Simulation summary

HSEsol gives the (010) surface of Ca3YHf2As6 [C2/m] (17.8 Å film) (remark: doubtful: it includes the strain energy of another functional's geometry) a surface energy of 1.23 J/m2. HISS predicts that the (100) surface of tetragonal Sc4SbTe3 [I4/mmm, No. 139] (11.6 Å film) (remark: doubtful: it includes the strain energy of another functional's geometry) has a surface energy of 0.34 J/m2. HSE06 predicts that the (11-20) surface of trigonal Sr3Bi2 [P-3m1, No. 164] (14.1 Å film) has a surface energy of 0.51 J/m2. LDA (VWN) predicts that the (110) surface of tetragonal MgF2 (16.4 Å film) (remark: doubtful: it includes the strain energy of another functional's geometry) has a surface energy of 0.82 J/m2. r2SCAN gives the (010) surface of orthorhombic HfZrN2 [Pmmn, No. 59] (9.0 Å film) a surface energy of 1.69 J/m2. MACE-MPA-0 (machine-learned potential) gives the (11-20) surface of rhombohedral Ag6InAl [R-3, No. 148] (3.8 Å film) a surface energy of 0.70 J/m2. PBEsol gives the (100) surface of orthorhombic BaMgS2 [Pnma, No. 62] (10.7 Å film) a surface energy of 0.61 J/m2. r2SCAN gives the (010) surface of orthorhombic Sr2SiO4 [Fddd, No. 70] (10.2 Å film) a surface energy of 1.20 J/m2. r2SCAN gives the (010) surface of monoclinic Fe2PtNi4 [Cm, No. 8] (3.9 Å film) a surface energy of 2.28 J/m2. r²SCAN+D3(BJ) predicts that the (010) surface of orthorhombic MgZnS2 [Pmc2_1, No. 26] (20.3 Å film) (remark: doubtful: it includes the strain energy of another functional's geometry) has a surface energy of 0.76 J/m2. r²SCAN+SOC gives the (11-20) surface of hexagonal TaMo2CN2 [P-6m2, No. 187] (8.7 Å film) (remark: doubtful: it includes the strain energy of another functional's geometry) a surface energy of 3.05 J/m2. HSE06 predicts that the (11-20) surface of rhombohedral Ba2SrCa [R3m, No. 160] (4.2 Å film) (remark: doubtful: it includes the strain energy of another functional's geometry) has a surface energy of 0.36 J/m2. HSE06 gives the (100) surface of LaIr2Al2 [P4/nmm] (6.4 Å film) (remark: doubtful: it includes the strain energy of another functional's geometry) a surface energy of 1.67 J/m2. HSE12 predicts that the (101) surface of IrRh2Al3 [P4/mmm] (11.3 Å film) (remark: doubtful: it includes the strain energy of another functional's geometry) has a surface energy of 2.64 J/m2. MEAM (force field) predicts that the (11-20) surface of rhombohedral FeCo3Ni3 [R3m, No. 160] (4.9 Å film) has a surface energy of 2.07 J/m2. PBEsol gives the (11-20) surface of rhombohedral Rb3K2AgSb2 [R-3m, No. 166] (9.1 Å film) a surface energy of 0.33 J/m2. PBEsol predicts that the (10-10) surface of CaCd2 [P63/mmc] (5.1 Å film) has a surface energy of 0.77 J/m2.